First-principles data

- TaSn2(100) (Fddd, no. 70), 7.0 Å film: r²SCAN electron work function 4.19 eV
- Lu5Sc3C6 (P1, no. 1): r²SCAN cell volume per atom 14.8 Å³ per atom
- Hg3ZrSe2Br6(001) (P21/c, no. 14), 20.3 Å film: mBEEF valence band maximum below the vacuum level 6.56 eV
- NbGa(101) (I41/amd, no. 141), 10.7 Å film: SOGGA electron work function 3.94 eV
- ordered Si0.5Ge0.5 (P63mc, no. 186), Mn replacing Si (MnSi) (site 1 of 3), 1 in 18: r²SCAN (remark: doubtful: the moment doesn't fit the electron count, so bands are partly filled on this k-mesh) calculated E_LUMO − E_HOMO 0.000 eV
- MgHf2S4(001) (C2/m, no. 12), 16.4 Å film: r²SCAN E_surf 1.69 J/m²
- V2Mo, slab cut parallel to the (110) plane, about 11 Å thick, with Si for the outermost V: HSE DOS within ~0.2 eV of E_F 0.444 states/eV per atom
- Li2MgMnF6 (R3, no. 146), Pt replacing Li (PtLi) (site 1 of 2), 1 in 8: r2SCAN+rVV10 calculated maximum bandgap in the neighbourhood of the Fermi energy 1.196 eV, calculated E_LUMO − E_HOMO 0.000 eV
- Cu6AuSn (P-6m2, no. 187): GGA-PBEsol DOS within ~0.4 eV of E_F 0.308 states/eV per atom
- TaPt3Se8 (P-3m1, no. 164), S replacing Se (SSe) (site 2 of 4), 1 in 24: rVV10 substitutional energy -0.17 eV
- AgNi2Pd2Sn (Imm2, no. 44): r²SCAN cell volume per atom 15.2 Å³ per atom
- Pt5Se6Te4 (P-1): r2SCAN+rVV10 length of lattice vector a 3.866 Å, b-axis lattice constant 6.562 Å, unit-cell edge length c 14.28 Å
- YCuO3 (Pbcm): GGA-PBEsol (remark: without LO-TO splitting) highest-frequency Γ mode without LO–TO splitting 696 cm⁻¹
- Mo2IrNiGe2 (P-4m2, no. 115): HSEsol DOS within ~0.2 eV of E_F 0.594 states/eV per atom
- HfRh3Ge2 (P63/mmc, no. 194), neutral Rh-site vacancy (VRh) (14-fold site), 36-atom cell, from the pure elements: r²SCAN energy of formation 1.91 eV
- Hf4GeC2Bi (P-6m2, no. 187): AM05 (remark: doubtful: it includes the strain energy of another functional's geometry) formation energy from the elements -0.77 eV atom⁻¹